{"formula": "bare bixbyite In2O3(111)", "case": "recoil ejection of In from the surface, In sitting 0.87 Å below the top atom, 5-fold coordinated to substrate O, one run after a 15.89 eV kick straight out along the normal, lateral cell area 1.78 nm², 0 K", "xc": "r2SCAN molecular dynamics", "magnetic moment within the In's atomic spheres (at 90.52 fs) [μB]": 0.00, "magnetic moment within the In's atomic spheres (at 108.52 fs) [μB]": 0.00, "magnetic moment within the In's atomic spheres (at 126.52 fs) [μB]": 0.00, "magnetic moment within the In's atomic spheres (at 147.52 fs) [μB]": 0.00, "magnetic moment within the In's atomic spheres (at 168.52 fs) [μB]": 0.00}
{"formula": "clean In0.5Ga0.5As(110) surface", "case": "recoil ejection of In from the surface, single trajectory, 6.46 eV given to the In 0.71 Å lower than the top atom of the slab (3 In-As bonds to the surface), directed 25° off the outward normal along a random unobstructed azimuth, 1.46 nm² lateral cell, 0 K", "xc": "r2SCAN molecular dynamics", "magnetic moment within the In's atomic spheres (at 19.12 fs) [μB]": 0.00, "magnetic moment within the In's atomic spheres (at 37.14 fs) [μB]": 0.00, "magnetic moment within the In's atomic spheres (at 57.15 fs) [μB]": 0.10, "magnetic moment within the In's atomic spheres (at 82.14 fs) [μB]": 0.03, "magnetic moment within the In's atomic spheres (at 104.88 fs) [μB]": 0.02, "magnetic moment within the In's atomic spheres (at 129.34 fs) [μB]": 0.01}